Computed values

[PBEsol] HfMn2Ag3 (P4/mmm): V/N = 16.4 Å^3/atom